Calculated properties

PBEsol gives interstitial O at the asymmetric 86° grain boundary (8 -9 1 5)/(4 -3 -1 -15) in hcp Ru (site ranked 1 of 143 from the most stable by a learned potential, 0.97 solute atoms per nm²) (remark: not checked against measurements) a ΔE_seg (reference: solute at its most stable site in bulk Ru, negative = favourable) of -2.10 eV.